DFT results

Task: estimate the DFT (LDA) result for a (001)-oriented surface of tetragonal strontium palladium silicide SrPd4Si2 in #136 (5.6 Å film).
Answer: DOS near EF (about ±0.2 eV) 0.401 states/eV per atom

Task: estimate the r2SCAN+rVV10 result for a (100)-oriented surface of tetragonal intermetallic WPtCu in #129 (4.1 Å film).
Answer: DOS near EF (about ±0.2 eV) 0.723 states/eV per atom

Task: estimate the DFT-r2SCAN result for a (100) slab of intermetallic IrCuZnGa (about 10 Å thick, with Li for the outermost Cu) (remark: doubtful).
Answer: DOS near EF (about ±0.2 eV) 0.342 states/eV per atom

Task: estimate the rMS-RPBEl result for CsCl-type iron monosilicide.
Answer: DOS near EF (about ±0.2 eV) 0.254 states/eV per atom and average Fermi velocity 1.980 10⁵ m/s